{"compound": "theta-Al2O3", "system": "Ga at the Al position complexed with Ga at the Al position", "method": "DFT-r2SCAN", "lowest obtained energy ΔE_min at 4.17 Å defect spacing and charge 0, measured from the closest-pair configuration [eV]": -0.01}
{"compound": "4H-SiC", "space_group": "P63mc, No. 186", "system": "vacancy on the C sublattice complexed with Ge at the Si position", "method": "DFT-r2SCAN", "lowest obtained energy ΔE_min at 3.61 Å defect spacing and charge 0, measured from the closest-pair configuration [eV]": 0.57}
{"compound": "anatase TiO2", "space_group": "I41/amd, No. 141", "system": "vacancy on the O sublattice complexed with Y at the Ti position", "method": "DFT-r2SCAN", "remark": "Y_Ti–v_O(+1) is lower with its parts further apart", "lowest obtained energy ΔE_min at 3.87 Å defect spacing and charge +1, measured from the closest-pair configuration [eV]": 0.27, "lowest obtained energy ΔE_min at 4.24 Å defect spacing and charge +1, measured from the closest-pair configuration [eV]": 0.10, "lowest obtained energy ΔE_min at 4.27 Å defect spacing and charge +1, measured from the closest-pair configuration [eV]": -0.60}
{"compound": "GaN", "system": "Ge at the Ga position complexed with C at the Ga position", "method": "DFT-r2SCAN", "lowest obtained energy ΔE_min at 4.5 Å defect spacing and charge +2, measured from the closest-pair configuration [eV]": 0.13}